interstitial H in amorphous In-Ga-Sn-O with an In:Ga:Sn atomic ratio of 4:1:1, realization no. 5 of the 155-atom cell, electron chemical potential at the CBM, atomic reference ½H₂ | HSE06 (relaxed in HSE06) (remark: a learned potential made the glass; not checked against measurements) | defect formation energy at the lowest-energy site, q = +1: -1.59 eV | most-stable-site formation energy (charge -1, only hydridic H counted at -1): 1.23 eV
Ir [Fm-3m], randomly placed Mg atoms on Ir sites, 12.0 per 100 lattice sites, atoms at rest, averaged over directions | r²SCAN + Kubo-Greenwood on PBEsol geometries (remark: spin-orbit coupling, which is left out, would probably raise it) | residual resistivity ρ0: 54.2 uOhm cm | residual resistivity per unit defect concentration: 4.5 μΩ cm per % of sites
H₂O on EtCp-precovered Ru(10-15) (1.8 EtCp/nm²), supercell area of 1.69 nm² | r²SCAN+rVV10//rev-vdW-DF2 (remark: the same calculation in rev-vdW-DF2 missed its lab check on clean surfaces) | ΔE_ads (negative for stable adsorption): -0.85 eV
aqueous-phase complex formation equilibrium [Ce(H₂O)₈]³⁺ + C₆H₈N₃O₂⁻ ⇄ [Ce(C₆H₈N₃O₂)(H₂O)₇]²⁺ + H₂O, ligand, in any protonation state: L-histidinate | PBE0-D3(BJ)/SMD//B3LYP-D4 with 12 explicit outer waters (remark: the same calculation in ωB97M-V/SMD missed its lab check; the method's mean absolute error on like measurements is 3.3 log units) | base-10 logarithm of the binding constant K at 25 °C: 4.4